First-principles data

| Compound | Space group | Theory | Lowest optical phonon frequency at Γ (imaginary shown as negative) [1/cm] |
|---|---|---|---|
| Ni5Ta | C2/m, monoclinic | PBEsol | 147.8 |